Calculated properties

the gas-phase dissociative ionization e⁻ + V(NtBu)F3 → VF3⁺ + NtBu + 2 e⁻ was studied in PBE0-D3(BJ)//ωB97X-D3(BJ) (remark: not checked against measurements; the double hybrid and the other functionals disagree), where its thermochemical threshold at 0 K equals 13.62 eV.